Task: estimate the r2SCAN meta-GGA result for an O atom (bonded to 2 In, 1 Ga and 1 Zn; 3.24 Å from the defect) at an O vacancy holding one H (charge +1; as H on metal; the missing O was bonded to 2 In, 1 Ga and 1 Zn; nearest metals Ga at 1.7 Å, In at 2.1 Å, In at 2.6 Å, Zn at 2.6 Å and Ga at 3.7 Å) in a-InGaZnO (In:Ga:Zn = 1:3:2) (remark: not checked against measurements; a learned potential made the glass; without the cell's charged background, about 0.2 eV higher per unit of positive charge; with the core hole its sign may differ).
Answer: initial-state O 1s binding-energy shift (relative to its element's mean in the defect-free film) 0.35 eV and initial-state O 1s binding-energy shift (relative to the same atom without the defect) 0.09 eV

Q: What does HSE06 ΔSCF on r2SCAN geometries give for an O atom (neighbours Zn at 1.80 Å (which has 3 O), In at 2.07 Å (6 O), In at 2.14 Å (6 O)) in a-InGaZnO (In:Ga:Zn = 4:2:3) (defect-free, quenched sample 1) (remark: not checked against measurements; a learned potential made the glass)?
A: The core-level O 1s binding-energy shift (relative to its element's mean in the defect-free film) is 0.16 eV.

Task: estimate the r2SCAN + Landauer transport result for the Σ3 (111)[1-10] symmetric tilt grain boundary (coherent twin) in fcc Al (remark: this method missed its lab check).
Answer: specific resistance 0.136 fΩ m², mean electron reflection probability 16.0 % and Landauer conductance per area 1.176 ×10¹⁵ S/m²

Task: estimate the rev-vdW-DF2 with HSE06 band edges result for Si on Te's site in alpha-TeO2 [P41212] (with the pure elements as reservoirs) (remark: not checked against measurements).
Answer: formation energy with Fermi level in mid gap -3.63 eV and most stable charge with Fermi level in mid gap 0.00 e